Simulation summary

| formula | symmetry | method | shear modulus (Hill average) [GPa] | Young's modulus (Hill average) [GPa] | highest zone-centre vibration of the computed cell [cm⁻¹] | Poisson's ratio (Hill average) | longitudinal speed of sound in a polycrystal [km/s] | transverse speed of sound in a polycrystal [km/s] |
|---|---|---|---|---|---|---|---|---|
| Ni2BiSb | Amm2 | PET-OMat-S (machine-learned potential) | 29.54 | 80.14 | 198.1 | 0.356 | 3.582 | 1.693 |